Simulation summary

HfSiO4 in I41/amd, Co on Hf's site, net spin 4 μB at charge -1 and 3 μB at charge -2
functional: DFT-r2SCAN
mass-weighted displacement ΔQ between the charge states (-1/-2): 2.03 amu^½ Å
largest displacement of an atom between the charge states (-1/-2): 0.15 Å

anatase TiO2, N_O, net spin 1 μB at charge +6 and 0 μB at charge +5, in a metastable form at charge +6
functional: DFT-r2SCAN
remark: it has rearranged away from the named sites; one charge is never the lowest (negative U); an unsure charge correction; one charge would lose its carrier to a band
mass-weighted displacement ΔQ between the charge states (+6/+5): 1.90 amu^½ Å
largest displacement of an atom between the charge states (+6/+5): 0.15 Å

interstitially incorporated C close to where the Al2O3 film meets the 4H-SiC(0001) substrate, 0.6 Å into the amorphous Al2O3 from interface 2, the C face, (000-1), of 4H-SiC against Al2O3, bonded to 1 C + 1 O at charge +2, bonded to 1 Al + 1 C + 1 O at charge -4
functional: DFT-HSE06
remark: one site in one model; a metastable level; includes a wider rearrangement of the stack; not converged with the cell's size; this method missed its lab check; includes rebonding
mass-weighted displacement ΔQ between the charge states (-1/-2): 21.1 amu^½ Å

InGaZnO4 in P2/m, Li_Zn-Sn_In associate, with its cations ordered, on the In site with 6 O neighbours at a mean 2.19 Å, net spin 1 μB at charge +1 and 0 μB at charge 0, in a metastable form at charge +1
functional: DFT-HSE06
remark: the pair isn't bound at some charges
mass-weighted displacement ΔQ between the charge states (+1/0): 2.73 amu^½ Å
largest displacement of an atom between the charge states (+1/0): 0.15 Å